At the optB88-vdW//rev-vdW-DF2 level, the reaction Mo(CH2CHCH2)Cp(CO)2* → Mo(cyclo[CCHCHCHCH])(CH2CHCH2)(CO)2* + H* on Mo(110) precovered with 11.4 O per nm² (1.75 nm² cell) (remark: the same calculation in rev-vdW-DF2 missed its lab check on clean surfaces' barriers; the layer has a lower arrangement that the search missed; the layer rearranges into a higher form than its reference, and a lower one may exist) shows a transition-state level on the energy profile, with the gas-phase reactant as zero of 0.48 eV.
According to optB88-vdW//rev-vdW-DF2, the reaction Rh(cod)(Cp)* → Rh(cyclo[CH2CH2CHCHCH2CHCHCH])(Cp)* + H* on Rh(211) precovered with 7.3 CO per nm² (1.78 nm² cell, cod: 1,5-cyclooctadiene) (remark: the same calculation in rev-vdW-DF2 missed its lab check on clean surfaces' barriers; the barrier may be far too high, as the path may not begin at the reactant's lowest pose) has a transition-state level on the energy profile, with the gas-phase reactant as zero of -0.92 eV and a transition-state energy relative to that on the clean surface, both referenced to the gas phase of 1.64 eV.